hexagonal Cu₅Au in P6̄2m, neutral vacancy on the Cu sublattice (V(Cu)) (next to 3 Au and 9 Cu), Cu-rich case, periodic cell with 36 atoms by optB88-vdW (remark: doubtful: it includes the strain energy of another functional's geometry) => defect formation energy 0.42 eV
Ta3NbV in C2/m, (100) surface, 19.8 Å film by r2SCAN+SOC => work function 3.69 eV
Al₅CuRu₄, thin (110)-oriented layer, approx. thickness: 9 Å, orientation: {310} (parent cubic basis) by HSE12s => calculated electronic band gap 0.00 eV
rhombohedral CdMgSTe in R3m by r2SCAN+D3(BJ)-ATM => calculated smallest direct gap 0.841 eV
orthorhombic MgGe₂O₅ in Pbam by r2SCAN => effective mass of electrons 0.33 m_0
rhombohedral V₃Zr₂Hf₃N₈ in R3m by PET-OMat-S (machine-learned potential) => c44 158.7 GPa, ν_VRH 0.264
triclinic MoTiW₂Te₈ in P1 by r2SCAN => mean density of states in a window of roughly ±0.4 eV centred on E_F 0.437 states/eV per atom
orthorhombic In₃Mg₂Ca₃(010) slab in Immm, d_slab = 9.8 Å by HSE06 => mean density of states in a window of roughly ±0.2 eV centred on E_F 0.386 states/eV per atom
trigonal Al₃Pt₂ in P3̄m1, substitutional vanadium on the Pt site, on 1 of 18 sublattice sites by PBEsol => substitution energy 3.72 eV
cubic AlRhRuSi(110) slab in F4̄3m, d_slab = 6.2 Å by LDA => work function 5.09 eV
monoclinic Na₂CN₂(100) slab in C2/m, d_slab = 14.2 Å by SOGGA => calculated electronic band gap 2.34 eV
Ta2NbRu in Fm-3m, (110) surface, 9.0 Å film by r2SCAN+SOC => mean density of states in a window of roughly ±0.2 eV centred on E_F 0.874 states/eV per atom
beta-SeO₂ by HSE06 => calculated largest energy gap near the Fermi level 5.227 eV, calculated gap between the highest occupied and lowest unoccupied levels 5.227 eV
tetragonal GaPt₆Y in P4/mmm, substitutional Pd on the Pt site (Pd(Pt)) (next to 2 Ga, 8 Pt and 2 Y), on 1 of 24 sublattice sites by PET-OMat-S (machine-learned potential) => substitution energy 0.03 eV
triclinic GaMnCuSe₃ in P1 by r2SCAN => largest on-site spin moment 4.333 Bohr magnetons
brannerite Ti₂UO₆(010) slab, d_slab = 7.5 Å by MACE-MPA-0 (machine-learned potential) => γ_surf 0.70 J/m2